Computed values

metathesis reaction ZrH3Cl + BH3 → ZrH4 + BH2Cl in the gas phase by collision-limit rate theory on ωB97M-V//ωB97X-D3(BJ) (remark: not checked against measurements; no saddle was found, and the real rate may be far lower; the pair may be trapped as a complex) → log10 per-collision reaction probability (upper bound, 100 °C, high-pressure limit) -17.5, log10 per-collision reaction probability (upper bound, 200 °C, high-pressure limit) -13.8, log10 per-collision reaction probability (upper bound, 300 °C, high-pressure limit) -11.5, log10 per-collision reaction probability (upper bound, 400 °C, high-pressure limit) -9.8